Simulation summary

Cd4S3Se in Cm (-3% biaxial strain in the (001) plane) was studied in PET-OMAD-S (machine-learned potential), where its E(ε) − E(0) equals 10.21 meV per atom and its ⟨σ∥⟩ (tension positive) equals -2.166 GPa.

Within PET-OMat-S (machine-learned potential), hcp La in P63/mmc (+1.6% biaxial strain in the (0001) plane) is found to have an E(ε) − E(0) of 2.002 meV per atom and a ⟨σ∥⟩ (tension positive) of 0.505 GPa.

Within rVV10, a sheet of ScInNb2S4Se4 (+4% biaxial strain in its plane) is found to have an E(ε) − E(0) of 19.22 meV per atom and a mean normal membrane stress (tension positive) of 1.873 N/m.

A freestanding sheet of Te2 W1 (uniaxial ΔL/L0 = -1.6% along the in-plane direction orthogonal to a shortest lattice vector) was studied in DFT-PBEsol, where its E(ε) − E(0) equals 2.977 meV per atom and its σ2D (uniaxial, tensile positive) equals -1.633 N/m.

monoclinic Pb3 Se1 Te4 Zn2 in C2/m, monoclinic (ε_[100] = +0.8%, uniaxial) was studied in PET-MAD-S 1.6 (machine-learned potential), where its E(ε) − E(0) equals 0.100 meV per atom and its σ (uniaxial, tension positive) equals 0.123 GPa.

monoclinic Ag3 Cl5 Cu2 in C2/m, monoclinic (-3% biaxial strain parallel to (010)) was studied in DFT-PBEsol, where its E(ε) − E(0) equals 5.409 meV per atom.

Within DFT-PBEsol, SrPbHf2O6 in Amm2 (-1.6% uniaxial strain along [010]) is found to have an E(ε) − E(0) of 2.862 meV per atom and a σ (uniaxial, tension positive) of -3.975 GPa.

4H-SiC (+2.4% [1-100] uniaxial strain, lateral dimensions fixed) was studied in CHGNet 0.3.0 (machine-learned potential), where its E(ε) − E(0) equals 5.232 meV per atom and its σ (uniaxial, tension positive) equals 6.399 GPa.